HSE06 run on BiUTiO6 (space group P-31c, #163) finished: computed band-gap energy = 3.00 eV
r2SCAN+rVV10 run on C12H7Br2N (space group P2_1, #4) finished: computed band-gap energy = 2.91 eV
HSE06 run on Cs2PbTa6Cl18 (space group R-3, #148) finished: computed band-gap energy = 1.96 eV
HSE06 run on CeNBr (space group P4/nmm, #129) finished: computed band-gap energy = 2.52 eV
HSE06 run on MgBr2·9H2O (space group C2/c) finished: computed band-gap energy = 5.83 eV
GW (G₀W₀@r2SCAN) run on CaBeB2O5 (space group P2_1/c, #14) finished: computed band-gap energy = 9.14 eV
HSE06 run on GdCI (space group C2/m, #12) finished: computed band-gap energy = 0.00 eV
HSE06 run on Li2MgI2Br2 (space group Cmmm) finished: computed band-gap energy = 4.60 eV